## BiCuSe2 (space group Pnma, No. 62)
an optimally tuned hybrid (PBE-based) results
optimally tuned short-range exact-exchange fraction: 24.1 %
WF spread Ω for the orbital used to tune the hybrid: 3.57 Å²

## chalcopyrite CuGaTe2 (space group I-42d, No. 122)
an optimally tuned hybrid (PBE-based) results
optimally tuned short-range exact-exchange fraction: 27.7 %
WF spread Ω for the orbital used to tune the hybrid: 7.45 Å²

## Ba2(O2)F2 (space group C2/m, No. 12)
an optimally tuned hybrid (PBE-based) results
optimally tuned short-range exact-exchange fraction: 33.7 %
WF spread Ω for the orbital used to tune the hybrid: 1.98 Å²

## LuYO3 (space group P3m1)
an optimally tuned hybrid (PBE-based) results
optimally tuned short-range exact-exchange fraction: 25.7 %
WF spread Ω for the orbital used to tune the hybrid: 1.20 Å²

## Cu2ZnSiTe4 (space group I-4)
an optimally tuned hybrid (PBE-based) results
optimally tuned short-range exact-exchange fraction: 31.1 %
WF spread Ω for the orbital used to tune the hybrid: 3.17 Å²

## Na2ZnSiO4 (space group Pc, No. 7)
an optimally tuned hybrid (PBE-based) results
optimally tuned short-range exact-exchange fraction: 34.8 %
WF spread Ω for the orbital used to tune the hybrid: 0.88 Å²

## Li2MgZrO4 (space group I-4m2, No. 119)
an optimally tuned hybrid (PBE-based) results
optimally tuned short-range exact-exchange fraction: 29.5 %
WF spread Ω for the orbital used to tune the hybrid: 1.01 Å²

## CaZrSi2O7 (space group C2, No. 5)
an optimally tuned hybrid (PBE-based) results
optimally tuned short-range exact-exchange fraction: 32.9 %
WF spread Ω for the orbital used to tune the hybrid: 0.90 Å²

## wurtsalt ZnZrN2
an optimally tuned hybrid (PBE-based) results
optimally tuned short-range exact-exchange fraction: 16.6 %
WF spread Ω for the orbital used to tune the hybrid: 1.80 Å²

## AgZn2InTe4 (space group I-42m, No. 121)
an optimally tuned hybrid (PBE-based) results
optimally tuned short-range exact-exchange fraction: 32.1 %
WF spread Ω for the orbital used to tune the hybrid: 3.36 Å²

## YInSe2 (space group R-3m, No. 166)
an optimally tuned hybrid (PBE-based) results
optimally tuned short-range exact-exchange fraction: 29.7 %
WF spread Ω for the orbital used to tune the hybrid: 2.86 Å²